Computed values

Formula & Space group & Method & E$_{form}$ [eV atom⁻¹] \\
\hline
Lu3HfN4 & Pm-3m & PBE & -1.75 \\
LaPtGa & P$\bar{6}$2m, hexagonal & BEEF-vdW & -1.02 \\
GdY$_{2}$Hg$_{3}$ & P4/mmm, tetragonal & r2SCAN & -0.57 \\
Sr$_{3}$GaAlAs$_{4}$ & C2, monoclinic & r²SCAN+rVV10 & -1.11 \\